Crystal & Space group & Method & Remark & Result \\
\hline
SrScTiPt2 & I-4m2 & r2SCAN meta-GGA & - & resistivity times mean free path along worst axis 39.4 ×10⁻¹⁶ Ω m² \\
SrPdSi & P213 & r2SCAN meta-GGA & - & nearest neighbours (Pd–Si) 2.35 Å; nearest neighbours (Sr–Pd) 3.15 Å \\
Ag2OF & Imma & r2SCAN meta-GGA & - & states at the Fermi level 0.069 per eV per atom \\
ordered W0.5Mo0.5O3 & P21/c & r2SCAN meta-GGA & - & mean Bader basin volume (W) 8.6 Å³; mean Bader basin volume (Mo) 8.4 Å³; mean Bader basin volume (O) 14.1 Å³ \\
CsKGeSe2S & C2/m & r2SCAN+rVV10 & - & field gradient Vzz (S) -14.4 ×10²¹ V/m²; field gradient's asymmetry (S) 0.53; quadrupole coupling size (S) 24.2 MHz; highest NQR line (S) 12.7 MHz \\
Ba3FeRhO6 & R-3c & HSE06 hybrid DFT & - & calculated least direct gap 3.00 eV \\
MgTi2Se4 & C2/m & r2SCAN meta-GGA & - & calculated band gap 0.0 eV \\
Lu8Te & P-62m & r2SCAN meta-GGA & - & shear modulus 39.3 GPa; Young's modulus 94.2 GPa; Poisson ratio 0.20; density 9.92 g/cm³; hydrostatic bulk modulus 52.2 GPa; universal anisotropy index 0.06 \\
RuIrF6 & P312 & r2SCAN meta-GGA & - & mean Bader charge (Ru) 1.82 e; mean Bader charge (Ir) 1.81 e; mean Bader charge (F) -0.60 e \\
RbMoCl6 & Cm & r2SCAN+U+rVV10 & - & distance to the next valence band of its spin 0.35 eV \\
Gd3NbO7 & P-1 & r2SCAN meta-GGA & - & Curie Weiss temperature -19 K \\
Cs2BeO2 & C2/m & r2SCAN meta-GGA & - & nearest neighbours (Be–O) 1.50 Å; nearest neighbours (Cs–O) 2.84 Å \\
La2GaSe & Cmcm & r2SCAN+rVV10 & - & plasma frequency 2.57 eV; rms Fermi velocity 3.58 ×10⁵ m/s; resistivity times mean free path 29.8 ×10⁻¹⁶ Ω m²; lowest plasma frequency 1.77 eV; highest plasma frequency 3.32 eV; resistivity times mean free path along best axis 19.1 ×10⁻¹⁶ Ω m² \\
strontium pyrophosphate & C2/m & r2SCAN meta-GGA & - & nearest neighbours (P–O) 1.52 Å; nearest neighbours (Sr–O) 2.48 Å \\
Pb2Cu(BO3)2 & P21/c & r2SCAN meta-GGA & - & magnetisation 0.084 T \\
Pd3CuAu12 & P4/mmm & r2SCAN meta-GGA & - & states at Fermi level with spin-orbit coupling 0.35 per eV per atom \\
Ti7Bi3 & C2/m & r2SCAN meta-GGA & - & resistivity times mean free path along worst axis 39.8 ×10⁻¹⁶ Ω m² \\
Sc3CSeF & P21/m & r2SCAN meta-GGA & - & interband ε2 (3 eV) 6.3; interband ε2 (5 eV) 7.7 \\
Y2ZnSnGe & Pmmn & r2SCAN meta-GGA & - & calculated band gap with spin-orbit coupling 0.00 eV \\
Ba4SrBi3O12 & Im-3m & r2SCAN meta-GGA & metallic, and in good metals electrons carry most of the heat & bulk over shear modulus 1.86; longitudinal sound speed 5.13 km/s; transverse sound speed 2.87 km/s; mean sound speed 3.19 km/s; Debye temperature 372 K; minimum lattice thermal conductivity 0.93 W/(m K) \\
Sr3Rh3P & C2/m & r2SCAN meta-GGA & - & mean Bader basin volume (Sr) 21.0 Å³; mean Bader basin volume (Rh) 29.4 Å³; mean Bader basin volume (P) 19.7 Å³ \\
Rh4Pd2Sn2B & I4/mmm & r2SCAN meta-GGA & - & plasma frequency 2.32 eV; rms Fermi velocity 1.97 ×10⁵ m/s; resistivity times mean free path 20.4 ×10⁻¹⁶ Ω m²; lowest plasma frequency 1.80 eV; highest plasma frequency 2.54 eV; resistivity times mean free path along best axis 18.6 ×10⁻¹⁶ Ω m² \\
Sr2P & R-3m & r2SCAN+rVV10 & - & unscreened plasma energy of free electrons 1.58 eV; least unscreened plasma energy over polarisations 1.34 eV; lowest plasmon 9.89 eV; sunlight absorbed by an opaque piece 76 %; daylight through a 10 nm film 59 %; width of hyperbolic range 0.00 eV \\
Ba2Pd6GeAs & R-3m & r2SCAN meta-GGA & - & bulk modulus 92 GPa \\
Cs3K2NaI6 & C2/m & r2SCAN+rVV10 & - & field gradient Vzz (K) 0.60 ×10²¹ V/m²; field gradient's asymmetry (K) 0.12; quadrupole coupling size (K) 0.869 MHz; highest NQR line (K) 0.435 MHz; field gradient Vzz (Na) 0.104 ×10²¹ V/m²; field gradient's asymmetry (Na) 0.63 \\
lithium triniobate & C2/c & r2SCAN meta-GGA & - & bulk modulus 106 GPa \\
LaNi2SnSb & P4/nmm & HSE06 hybrid DFT & - & calculated band gap 0.0 eV \\
EuMgPb & Pnma & r2SCAN meta-GGA & - & mean Bader charge (Eu) 1.20 e; mean Bader charge (Mg) 1.35 e; mean Bader charge (Pb) -2.55 e \\
Y4N2S3 & C2/c & r2SCAN meta-GGA & - & volume 20 Å³/atom \\
C4H8F2O6Pb2S2 & C2/c & r2SCAN+rVV10 & - & nearest neighbours (H–C) 1.09 Å; nearest neighbours (O–S) 1.47 Å; nearest neighbours (Pb–F) 2.47 Å \\
AgPF6 & R-3 & r2SCAN meta-GGA & - & volume 13 Å³/atom \\
K4NaCuAs2 & P63/mmc & r2SCAN+rVV10 & - & formation energy -0.4 eV/atom \\